First-principles data

## O(2×1)/Mo(110) with threefold-hollow adsorption at θ_O = 0.5, Mo atom (bonded to 5 Cl) of intact adsorbed MoCl5, θ = 0.89 nm⁻²
r²SCAN on r²SCAN+rVV10 geometries results
remark: partly dissociated, with a bond stretched by over 18%; at best metastable, as a reacted form is lower
ground-state q_Bader(Mo): 1.79 e
Bader charge of Mo with the core hole (hole charge included): 1.46 e
local spin magnetic moment on Mo in the ground state: 1.62 Bohr magnetons
m_spin at the Mo site (core hole present): 2.43 Bohr magnetons
Bader electron gain ΔN of the adsorbate in response to core ionization (overestimates the transferred charge): 1.14